DFT results

pristine GaN (10$\bar{1}$0) facet, surface N atom (bonded to 3 Ga, and to Ga of the adsorbate; level with the adsorbate-free surface's top heavy atom; one of 2 alike) beside reacted GaMe3 (split into CH3Ga (on Ga and N) and 2 × CH3 (on Ga)), adsorption density 1.01 nm⁻² by PBEsol ΔSCF on r2SCAN+rVV10 geometries (remark: its lab check passed, but had no case like this; other products may be lower) → BE(N 1s) relative to E$_{vac}$ of the surface prior to adsorption (single-line experimental calibration) 402.01 eV, ΔBE(N 1s) vs. the substrate peak -0.07 eV
pristine AlN (10$\bar{1}$0) facet, surface N atom (bonded to 3 Al, and to Ti of the adsorbate; 0.2 Å above the adsorbate-free surface's top heavy atom) beside the adsorbed product of the step Ti(NMe2)4 → Ti(NMe2)3* + NMe2*, adsorption density 1.08 nm⁻² by r2SCAN ΔSCF on r2SCAN+rVV10 geometries (remark: its lab check passed, but had no case like this; the product may have lower forms) → BE(N 1s) relative to E$_{vac}$ of the surface prior to adsorption (single-line experimental calibration) 401.43 eV, ΔBE(N 1s) vs. the substrate peak 0.32 eV, initial-state contribution to the N 1s core-level shift relative to the substrate peak 0.83 eV, ΔBE_final(N 1s) vs. substrate peak -0.51 eV
pristine TiN (100) facet, surface N atom (bonded to 5 Ti, and to Al of the adsorbate; 0.2 Å above the adsorbate-free surface's top heavy atom; one of 2 alike) beside the adsorbed product of the step AlMe2(OiPr) → AlMe(OiPr)* + Me*, adsorption density 0.86 nm⁻² by RPBE ΔSCF on r2SCAN+rVV10 geometries (remark: its lab check passed, but had no case like this; the program warned about the relaxation's electronic state; the product may have lower forms) → binding energy of the N 1s photoemission line (zero at the Fermi level, calibrated using one measured line) 396.95 eV, ΔBE(N 1s) vs. the substrate peak -0.26 eV
dehydrated a-SiO$_{2}$ surface carrying free OH groups (1.4 per nm²) alongside strained, exposed Si atoms, N atom (in C2H8NSi; bonded to 2 C and Si) of reacted SiH3(NMe2) (split into C2H8NSi (on O) and H (on Si)), adsorption density 0.69 nm⁻² by PBEsol ΔSCF on r2SCAN+rVV10 geometries (remark: its lab check passed, but had no case like this; one small patch, and a learned potential made the glass; the surface is metastable, as it has a lower form; other products may be lower) → BE(N 1s) relative to E$_{vac}$ of the surface prior to adsorption (single-line experimental calibration) 404.45 eV
amorphous HfO2 with 6.7 OH per nm², N atom (in C9H17N2Zr; bonded to 2 C and Zr) of the adsorbed product of the step O-H* + ZrCp(NMe2)3 → O-Zr(C5H5)(NMe2)2* + HNMe2, coverage 0.84 per nm² by HSE06 ΔSCF on r2SCAN+rVV10 geometries (remark: its lab check passed, but had no case like this; one small patch, and a learned potential made the glass; the product may have lower forms) → BE(N 1s) relative to E$_{vac}$ of the surface prior to adsorption (single-line experimental calibration) 401.87 eV
bare θ-TaN(0001), ending in Ta, N atom (in C4H12NSi; bonded to 2 C and Si, and to Ta of the surface) of reacted SiMe3(NMe2) (split into C4H12NSi (on Ta), CH2 (on Ta) and H (on Ta)), adsorption density 1.12 nm⁻² by RPBE ΔSCF on r2SCAN+rVV10 geometries (remark: its lab check passed, but had no case like this; the surface is metastable, as it has a lower form; other products may be lower) → binding energy of the N 1s photoemission line (zero at the Fermi level, calibrated using one measured line) 399.05 eV, ΔBE(N 1s) vs. the substrate peak 1.03 eV
H/Ru(0001) (1 ML, fcc hollow), N atom (in C8H22N2Si; bonded to H, C and Si) of reacted SiH2(NHtBu)2 (turned into C8H23N2Si (with H from the slab, on Ru)), adsorption density 0.63 nm⁻² by r2SCAN ΔSCF on r2SCAN+rVV10 geometries (remark: its lab check passed, but had no case like this; other products may be lower) → binding energy of the N 1s photoemission line (zero at the Fermi level, calibrated using one measured line) 398.51 eV
clean m-ZrO$_{2}$($\bar{1}$11), N atom (bonded to N and C, and to Zr of the surface) of intact adsorbed benzotriazole, adsorption density 0.75 nm⁻² by HSE06 ΔSCF on r2SCAN+rVV10 geometries (remark: its lab check passed, but had no case like this; less sure, as electrons probably drifted into a level that the hole pulls down) → BE(N 1s) relative to E$_{vac}$ of the surface prior to adsorption (single-line experimental calibration) 406.03 eV
dimerized Si(100) (2×1) fully covered by OH/H pairs, one per dimer, with the OH groups in line along one side of the row, N atom (in C4H12NSi; bonded to 2 C and Si; accepting an H bond from O) of the adsorbed product of the step O-H* + SiH2(NEt2)2 → O-SiH2(NEt2)* + HNEt2, adsorption density 0.85 nm⁻² by r2SCAN ΔSCF on r2SCAN+rVV10 geometries (remark: its lab check passed, but had no case like this; the surface is metastable, as it has a lower form; the product may have lower forms) → BE(N 1s) relative to E$_{vac}$ of the surface prior to adsorption (single-line experimental calibration) 403.44 eV
adsorbate-free β-Si$_{3}$N$_{4}$(0001), surface N atom (bonded to 2 Si, and to Si of the adsorbate; 0.2 Å below the adsorbate-free surface's top heavy atom; N-Si 1.76 Å, N-adsorbate Si 1.70 Å) beside reacted Si2H6 (split into SiH2 (on N and Si), H (on Si) and SiH3 (on N and Si)), adsorption density 0.67 nm⁻² by PBEsol ΔSCF on r2SCAN+rVV10 geometries (remark: its lab check passed, but had no case like this; the surface is metastable, as it has a lower form; other products may be lower) → BE(N 1s) relative to E$_{vac}$ of the surface prior to adsorption (single-line experimental calibration) 403.68 eV, ΔBE(N 1s) vs. the substrate peak 0.87 eV